Computed values

With r2SCAN+rVV10//rev-vdW-DF2, we obtain for the BF₂ adsorbate on Mo(110) (remark: the same calculation in rev-vdW-DF2 missed its lab check) a formation energy (against HF(g), BH3(g) and H2(g)) of -3.60 eV.

With optB88-vdW//rev-vdW-DF2, we obtain for CN adsorbed on Ru(0001) precovered with 9.8 O per nm² (1.02 nm² cell) (remark: the same calculation in rev-vdW-DF2 missed its lab check on clean surfaces) a formation energy (against CH4(g), NH3(g) and H2(g)) of 2.77 eV and a change in adsorption energy from the clean surface (positive if weaker) of 1.09 eV.

Calculations on a single absorbed water molecule in amorphous InGaZnO₄ (as H2O or 2 OH) (at a site beside a void where it rests at charge 0 as two hydroxyls, with O bonded to Zn at 2.03 Å, Zn at 2.20 Å, In at 2.29 Å, and O bonded to In at 2.18 Å, In at 2.19 Å, Fermi level at the conduction band minimum, against water vapour) with HISS (remark: a learned potential made the glass; not checked against measurements, and a related check on crystals missed; without dispersion; one site in one model) yield a formation energy (charge 0) of -1.31 eV.

With r2SCAN+rVV10//rev-vdW-DF2, we obtain for cyclo-C(CH₂CH₃)CH₂CH₂CH₂CH₂ adsorbed on Rh(111) (remark: the same calculation in rev-vdW-DF2 missed its lab check; the slab's lower magnetic state isn't used) a formation energy (against CH4(g) and H2(g)) of 4.86 eV.